DFT results

We ran r2SCAN+SOC on rhombohedral LaInPO (space group No. 166) and found that its spin splitting of the valence band is 0.00 meV, its α (VB spin splitting) is 0.00 eV Å, its magnitude of the conduction-band spin splitting is 0.00 meV and its SOC-induced spin-splitting parameter α (conduction band) is 0.00 eV Å.
When monoclinic C16H8Br2O4 (space group No. 15) is calculated with r2SCAN+SOC, the spin splitting of the valence band is 0.00 meV, the α (VB spin splitting) is 0.00 eV Å, the magnitude of the conduction-band spin splitting is 0.00 meV and the SOC-induced spin-splitting parameter α (conduction band) is 0.00 eV Å.